[r²SCAN] Pd₂Ti₃ [P4/mmm, no. 123]: ΔEf = -0.44 eV atom⁻¹
[r2SCAN+rVV10] CuRb₂Cl₅ [I4mm, no. 107]: ΔEf = -1.49 eV atom⁻¹
[r²SCAN] La4CuN2 [Cmcm]: ΔEf = -0.86 eV atom⁻¹
[r2SCAN+rVV10] CdCs₂H₂Br₆ [C2/m, no. 12]: ΔEf = -1.12 eV atom⁻¹